{"formula": "MnPdF6", "sg": "R-3", "xc": "r²SCAN+U", "ΔEf [eV atom⁻¹]": -2.14}
{"formula": "LiAg2F6", "sg": "C2/c", "xc": "DFT (r2SCAN)", "bulk modulus B0 [GPa]": 60}
{"formula": "GeTaS4", "sg": "C2/m", "xc": "r²SCAN+rVV10", "ΔEf [eV atom⁻¹]": -0.70}
{"formula": "ordered Sn0.5Ge0.5As", "sg": "I-42d", "xc": "the relaxation of a second structure type (r²SCAN)", "DFT bandgap difference (α-NaFeO2 type minus original structure) [eV]": 0.00, "relative volume change on going to the α-NaFeO2-type phase [%]": -15.9}
{"formula": "BaNiN", "sg": "Pnma", "xc": "DFT (PBEsol)", "crystal density [g/cm^3]": 5.95, "ΔE vs. competing phases [meV atom⁻¹]": 46, "electronic DOS g(EF) [per eV per atom]": 0.65}
{"formula": "fluorite-type iron disilicide", "xc": "DFT (r2SCAN)", "largest local moment [μ_B]": 0.93, "Js [T]": 0.00, "abs(P(EF)) [%]": 0.00, "ferromagnetic stabilization energy relative to the lowest competing magnetic order [meV per magnetic atom]": -14}
{"formula": "Ru7B3", "sg": "P63mc", "xc": "DFT (r2SCAN)", "shear modulus of elasticity [GPa]": 117, "elastic modulus [GPa]": 312}
{"formula": "PdTa2O7", "sg": "Pnma", "xc": "r²SCAN+rVV10", "mean atomic volume [A^3/atom]": 11.5}